Calculated properties

crystal & symmetry & functional & net magnetization [μB per atom] \\
\hline
Ba4SrPt & Cmcm & r2SCAN & 0.0 \\
Sr$_{2}$YHfO$_{6}$ & P2$_{1}$/c & r2SCAN & 0.1 \\
FeTi$_{2}$O$_{2}$(PO$_{4}$)$_{2}$ & P2$_{1}$/c & r2SCAN+U & 0.3 \\
RbAg$_{2}$TeCl$_{8}$ & P$\bar{1}$ & r2SCAN+rVV10 & 0.0 \\
Ba$_{8}$Pd$_{2}$In$_{3}$ & C2/m & r2SCAN & 0.1 \\
Zr2Ti3Al & P-62c & r2SCAN & 0.0 \\
FePd$_{9}$Sn$_{2}$ & P4/mmm & r2SCAN & 0.4 \\
NbCrCo & Amm2 & r2SCAN & 0.6 \\
Li2MgCrF6 & P1 & r2SCAN+U & 0.4 \\
MgTiCoRh & F$\bar{4}$3m & r2SCAN & 0.0 \\
C15 HfZn2 & Fd-3m & r2SCAN & 0.3 \\
Tl$_{2}$BaTcI$_{8}$ & P$\bar{1}$ & r2SCAN+rVV10 & 0.0 \\